Calculated properties

r²SCAN+rVV10 run on polar orthorhombic (Pca21) ZrO2 with Gd on 12.5% of the cation sites and compensating vacancies on 3.12% of the O sites, (111) film at 0% biaxial strain, one quasi-random Zr28Gd4O62 cell (remark: not checked against measurements; a more distorted form of the stress-free polar phase is lower) finished: lattice constant a = 5.290 Å, lattice constant b = 5.115 Å, lattice constant c = 5.174 Å
r2SCAN run on polar orthorhombic ZrO2 (space group 29) with a cation-site Ce fraction of 6.25%, (111) film at +1% biaxial strain, one quasi-random Zr30Ce2O64 cell (remark: not checked against measurements) finished: lattice constant a = 5.327 Å, lattice constant b = 5.122 Å, lattice constant c = 5.143 Å
r2SCAN run on wurtzite-structure Al0.67Sc0.33N with 16.7% of its cation sites occupied by La, (0001) film at -3% biaxial strain, one quasi-random Al24Sc16La8N48 cell (remark: not checked against measurements) finished: lattice constant a = 3.320 Å, lattice constant c = 5.362 Å
r²SCAN+rVV10 run on polar orthorhombic (Pca21) ZrO2 with Gd on 6.25% of the cation sites, Ce on 3.12% of the cation sites and compensating vacancies on 1.56% of the O sites, stress-free, one quasi-random Zr29Gd2CeO63 cell (remark: not checked against measurements) finished: lattice constant a = 5.291 Å, lattice constant b = 5.094 Å, lattice constant c = 5.128 Å
r2SCAN run on AlN (wurtzite), (0001) film at +3% biaxial strain (remark: not checked against measurements) finished: lattice constant a = 3.200 Å, lattice constant c = 4.888 Å
LDA run on perovskite CaTiO3 with 2 substitutional Y_Ca and 1 V_Ca in 8 formula units, lowest arrangement found, stress-free, space group Pm, pseudocubic axes a ≤ b ≤ c (remark: not checked against measurements) finished: lattice constant a = 3.753 Å, lattice constant b = 3.755 Å, lattice constant c = 3.779 Å, volume per formula unit = 53.22 Å³
r²SCAN+rVV10 run on wurtzite AlN with 12.5% Zn and 4.17% W on the cation sublattice, stress-free, one quasi-random Al40Zn6W2N48 cell (remark: not checked against measurements) finished: lattice constant a = 3.141 Å, lattice constant c = 5.013 Å
r2SCAN run on tetragonal NiLuBC in P4/nmm, tetragonal finished: lattice constant a = 3.477 Å, lattice constant c = 7.510 Å